Computed values

| Crystal | Symmetry | Case | Functional | Result | expt. |
|---|---|---|---|---|---|
| ordered In0.75Al0.25N | Cm | - | r2SCAN meta-GGA | band edge's slope at 300 K (conduction edge at a fixed lattice) -0.09 meV/K; band edge's zero point shift (conduction edge at a fixed lattice) -43 meV; band edge's shift at 300 K (conduction edge at a fixed lattice) -59 meV | - |
| Na2Ni(SeO4)2·2H2O | P-1 | - | r2SCAN+U | magnetic moment 0.00 μB per atom | - |
| Pb2WO5 | C2/m | - | r2SCAN meta-GGA | static dielectric constant 18.0 | Pb2WO5 (phase not stated): static permittivity 16.4 (ceramic, microwave frequency) |
| wurtz-kesterite Ag2ZnSiS4 | - | - | r2SCAN meta-GGA | rms displacement at 298 K (Si, a) 0.095 Å; rms displacement at 298 K (Si, b) 0.097 Å; rms displacement at 298 K (Si, c) 0.097 Å; rms displacement at 298 K (S, a) 0.110 Å; rms displacement at 298 K (S, b) 0.121 Å; rms displacement at 298 K (S, c) 0.112 Å | - |
| ZrSnSe4 | Imm2 | - | r2SCAN and r2SCAN+rVV10 | static dielectric constant 18.9 | - |
| Ag3AsS4 | P-43n | - | r2SCAN meta-GGA | strongest infrared line 385 cm-1; strongest infrared line's intensity 901 km/mol; total infrared intensity 1602 km/mol; highest polar longitudinal frequency 401 cm-1 | - |
| TlHoS2 | R-3m | holes | HSE06 hybrid DFT | Seebeck coefficient at 300 K (doping 1e+18 per cm³) 367 μV/K; Seebeck coefficient at 300 K (doping 1e+19 per cm³) 181 μV/K; Seebeck coefficient at 300 K (doping 1e+20 per cm³) 54 μV/K | - |
| RbFeSe2 | C2/c | at 300 K | r2SCAN+rVV10 | median speed (heat carriers along the best direction) 1.4 km/s; median lifetime (heat carriers along the best direction) 3.4 ps | - |